{"compound": "isolated Rh(ads) at step B (triangular microfacet) of Ir(111)", "method": "r2SCAN+rVV10", "remark": "the program warned about an electronic state", "distance to the nearest Ir atom (at the step's foot) [Å]": 2.53, "Bader charge (at the step's foot) [e]": 0.08, "magnitude of its Hirshfeld spin moment (at the step's foot) [μB]": 0.00}